Calculated properties

Crystal & Theory & Remark & Thermochemical threshold at 0 K [eV] \\
\hline
dissociative electron attachment to gas-phase BCl(OH) producing BCl⁻ and OH & CCSD(T)//ωB97X-D3(BJ) & not checked against measurements & 4.60 \\
gas-phase ion-pair formation e⁻ + AlMe2(iPr) → AlMe2⁺ + iPr⁻ + e⁻ & ωB97M-V//ωB97X-D3(BJ) & not checked against measurements & 9.43 \\
electron-induced fragmentation of gas-phase IrS into S⁺, a neutral iridium atom and 2 outgoing electrons & ωB97M-V//ωB97X-D3(BJ) & not checked against measurements; includes a large, rough spin-orbit shift & 14.44 \\
the gas-phase ion-pair formation e⁻ + TaCl(OMe) → Ta(OMe)⁺ + Cl⁻ + e⁻ & PBE0-D3(BJ)//ωB97X-D3(BJ) & not checked against measurements; a ground state's spin is unsure & 8.24 \\